DFT results

tungsten(V) oxide (W₂O₅) in P2/m / r2SCAN+U / formation energy from the elements -2.08 eV atom⁻¹ [experimental value: W2O5 (phase not stated): formation enthalpy = -337.9 kcal/mol (298 K)]
Sc₅CuIn₃ in P6₃/mcm / r2SCAN+rVV10 / atomic volume 21.9 A^3/atom
Ti₄NbN₄ in I4/m / DFT-r2SCAN / theoretical density 5.89 g cm⁻³ / E_compound − E_competing phases 31 meV/atom / cohesive energy of the solid 6.63 eV atom⁻¹ / DOS(EF) 0.43 per eV per atom
Mn₂ScO₆ in P3̄1m / DFT-r2SCAN / theoretical density 4.55 g cm⁻³ / E_compound − E_competing phases 69 meV/atom / cohesive energy of the solid 5.42 eV atom⁻¹ / DOS(EF) 0.67 per eV per atom
Ba₃Rh₂Zn₇ in I4/mmm / DFT-r2SCAN / formation energy from the elements -0.31 eV atom⁻¹
InMoO₃(001) surface in P2₁/m / r2SCAN+U+rVV10 / valence band maximum below the vacuum level 6.33 eV
TlLaZrO₄ in P4/nmm / r2SCAN+rVV10 / magnetic moment 0.00 μ_B/atom
vanadium hemicarbide (V₂C) in Pbcn, isolated Cu solute atom / DFT-r2SCAN / copper heat of solution 2.20 eV / ΔH_sol(Cu) at saturation 2.20 eV / ΔV per Cu atom -0.3 Å³ / solution enthalpy difference (at saturation minus from the element) 0.00 eV